PBEsol run on KInW2O8 in P-3m1, on the lattice of RbInW2O8 finished: calculated minimum direct band gap = 4.606 eV
r2SCAN0 run on CdSSe2TeZn3 in P1, uniaxial strain ∥ [001]: +0.8% finished: calculated minimum direct band gap = 2.903 eV
r2SCAN-L run on AgLiTe in Cmme finished: calculated minimum direct band gap = 2.566 eV
HSE06 run on Ag2BaS2 in I4/mmm finished: calculated minimum direct band gap = 2.039 eV
DD-r2SCANH run on AgCuMgSe2 in P2/c finished: calculated minimum direct band gap = 2.924 eV
HSE06 run on ZnS in P3m1, +2.4% biaxial strain in the (0001) plane finished: calculated minimum direct band gap = 3.166 eV [expt.: unstrained ZnS (zincblende, F-43m): band gap = 3.68 eV (300 K)]
RS-DDH run on AlGa6N7 in R3m finished: calculated minimum direct band gap = 3.466 eV
HISS+SOC run on Mo3O12W in P1, ε_biax = +3% in the (001) plane, all other strains zero finished: calculated minimum direct band gap = 3.546 eV, strain-induced change in total energy = 11.87 meV per atom, average of the two in-plane principal stresses (tension taken as positive) = 5.060 GPa